Simulation summary

crystal; symmetry; system; theory; electron affinity χ [eV]
AlGaInAs3 (11-20); No. 156; d_slab = 8.2 Å; DFT-PBE; 3.85